DFT results

LAK + Landauer transport predicts that H at the asymmetric 52.2° grain boundary (3 -4 0)/(2 -11 10) (Σ75) in bcc W (lowest arrangement found, 2.66 solute atoms per nm²) (remark: the same calculation in r2SCAN missed its lab check on pure metals' clean boundaries) has a ΔγGB (specific resistance change from the clean GB) of -0.001 fΩ m², a specific resistance (resistance × area) of 2.00 fΩ m², a mean electron reflection probability for incidence from the (3 -4 0) grain of 58.8 %, a mean electron reflection probability for incidence from the (2 -11 10) grain of 58.6 % and an area-normalized Landauer conductance of 0.2928 ×10¹⁵ S/m².
DFT-r2SCAN predicts that an In atom (bonded to 5 O; 3.98 Å from the defect) at an O vacancy holding one H (charge +1; as H on metal; the missing O was bonded to 2 In and 1 Zn; nearest metals Zn at 1.9 Å, In at 2.1 Å, In at 2.3 Å, Ga at 3.2 Å and Ga at 3.3 Å) in a-InGaZnO4 obtained at a quenching rate of 270 K ps⁻¹ (remark: not checked against measurements; a learned potential made the glass; without the cell's charged background, about 0.2 eV higher per unit of positive charge; with the core hole its sign may differ) has an initial-state indium 1s core-electron binding energy minus its mean value in the film without defects of -0.10 eV and an initial-state In 1s core-level binding energy shift relative to the same atom in the defect-free structure of 0.00 eV.
transition-state theory on rev-vdW-DF2//r2SCAN+rVV10 gives the reaction [C5H7O2]* + Ru(dmbd)(CO)3 → [C5H7O2]Ru(dmbd)(CO)2* + CO (Ru(dmbd)(CO)3 = tricarbonyl(2,3-dimethylbutadiene)ruthenium) at a full inhibitor layer of acetylacetone (enol) (bound by Hacac → C5H7O2* + ½ H2; 2.5 per nm²), less one molecule per cell, on bare Ru(0001) slab (A = 1.57 nm², P = 10 Pa) (remark: not checked against measurements; a spectator ligand has slipped on or left its metal; from a constrained structure, not a true saddle; other bonds change too; the product can fall back, so it assumes a further step that takes 1 s; the products lie above the transition state; the top may be a constrained point on the way into the layer; with estimated vibrations) a log10 of the net rate per site in s⁻¹ at 150 °C, for this reaction in the absence of competing ones of -1.5, a log10 of the net rate per site in s⁻¹ at 250 °C, for this reaction in the absence of competing ones of -4.1 and a log10 of the net rate per site in s⁻¹ at 350 °C, for this reaction in the absence of competing ones of -5.8.
DFT-r2SCAN predicts that an O atom (bonded to 2 In and 1 Ga; 3.40 Å from the defect) at an O vacancy (charge 0; the missing O was bonded to 2 In, 1 Ga and 1 Zn; nearest metals Zn at 1.4 Å, In at 2.3 Å, In at 2.4 Å, Ga at 2.4 Å and Zn at 3.5 Å) in amorphous In-Ga-Zn oxide (In:Ga:Zn = 2:1:1) (remark: not checked against measurements; a learned potential made the glass; it may ionize in a larger cell; with the core hole its sign may differ) has an initial-state oxygen 1s core-electron binding energy minus its mean value in the film without defects of -0.59 eV and an initial-state O 1s core-level binding energy shift relative to the same atom in the defect-free structure of 0.04 eV.
detailed balance with unit sticking on r2SCAN+rVV10//rev-vdW-DF2 gives MoF3 on Si-terminated Mo5Si3(110) (remark: the same calculation in rev-vdW-DF2 missed its lab check on binding energies) a log10 of the thermal desorption rate constant k_des in s⁻¹ at 200 °C of -16.3, a log10 of the thermal desorption rate constant k_des in s⁻¹ at 300 °C of -10.2 and a log10 of the thermal desorption rate constant k_des in s⁻¹ at 400 °C of -6.0.
r2SCAN+rVV10 gives tricarbonyl(1,3-cyclohexadiene)ruthenium adsorbed on amorphous SiO2 with 4.1 F per nm² (undissociated, 0.69 molecules/nm²) (remark: one small patch, and a learned potential made the glass; the surface is metastable, as it has a lower form) a deformation energy of the substrate of 0.02 eV, a distortion energy of the adsorbate, E_dist,ads of 0.03 eV, an interaction energy of the deformed adsorbate and surface of -0.81 eV and a nonlocal dispersion contribution to the adsorption energy of -0.58 eV.
RPBE//rev-vdW-DF2 gives CH3CH(CH3)O on γ-phase TiAl(110) with Al termination (1.37 nm² of surface per periodic cell) (remark: not checked against measurements; the surface itself rearranges; at best metastable in rev-vdW-DF2; may be far too high, as forms that rebuild the surface were set aside) a coverage-dependent average formation energy per adsorbate, θ = 8.8 nm⁻², relative to CH4, H2O and H2 in the gas phase of 5.06 eV.
RPBE gives hexagonal AlN in P6_3mc (wurtzite phase, under pure shear stress on the (0001) plane in the [2-1-10] direction) (remark: not checked against measurements) a shear strain (engineering) at peak stress of 26.3 %.